Simulation summary

| Crystal | System | Theory | Remark | Minimum Cu-N distance from the solute [Å] | Minimum Cu-Si distance from the solute [Å] | Minimum Cu-W distance from the solute [Å] | q_Bader of the Cu solute [e] | Voronoi volume of the Cu solute [Å3] |
|---|---|---|---|---|---|---|---|---|
| W-site Cu at the commensurate tetragonal WSi2(110)/TiN(111) heterointerface, N-terminated on the TiN side | most stable solute position, Γ = 1/0.71 atoms/nm², 4:9 interface supercell, twisted by 0.2°, TiN lattice strained 1.2% and 0.4% | r²SCAN | an idealized interface, with no sites tried inside the TiN | 2.05 | 2.27 | 2.63 | 0.07 | 13.1 |